## orthorhombic NbW₃Mo₂ (Amm2), +2.25% uniaxial strain along [010], other dimensions held
r2SCAN results
mean NN distance: 2.737 Å
minimum first-shell distance around Mo: 2.716 Å
longest center-to-vertex distance in the Mo coordination polyhedron: 2.804 Å

## orthorhombic ordered Sn₀.₅Ge₀.₅O₂ (Cmmm), +2.25% shear strain between [100] and [001]
PBEsol results
mean NN distance: 1.927 Å
minimum first-shell distance around O: 1.884 Å
longest center-to-vertex distance in the O coordination polyhedron: 2.079 Å

## hexagonal CsVBr₃ (P6₃/mmc), +4.5% biaxial strain in the (10-10) plane, other dimensions held
PBEsol results
remark: not the ground state
mean NN distance: 2.846 Å
minimum first-shell distance around Cs: 3.743 Å
longest center-to-vertex distance in the Cs coordination polyhedron: 4.124 Å

## monoclinic ordered Mg₀.₂₅Hg₀.₇₅Te (Cm), on the lattice of CdHg3Te4
PBEsol results
mean NN distance: 2.816 Å
mean distance d_avg of the 4 nearest atoms from the Mg site: 2.804 Å

## MoSSe, sheet, +3% biaxial strain in its plane
r2SCAN results
mean NN distance: 2.475 Å
thickness t measured between outermost atomic centres: 3.145 Å
minimum first-shell distance around S: 2.440 Å
longest center-to-vertex distance in the S coordination polyhedron: 2.440 Å

## Cs2AgInCl6 (Fm-3m), on the lattice of Cs2AgInBr6
PBE results
mean NN distance: 2.923 Å
mean distance d_avg of the 2 nearest atoms from the Cl site: 2.803 Å

## Sr2HfPbO6 (Amm2), on the lattice of Sr2HfTiO6
LDA results
mean NN distance: 2.106 Å
mean distance d_avg of the 4 nearest atoms from the Pb site: 2.011 Å

## HfZrSiGeTe₈, sheet, on the lattice of HfTiSiGeTe8
PBE results
mean NN distance: 2.727 Å
thickness t measured between outermost atomic centres: 7.492 Å
mean distance d_avg of the 8 nearest atoms from the Zr site: 2.968 Å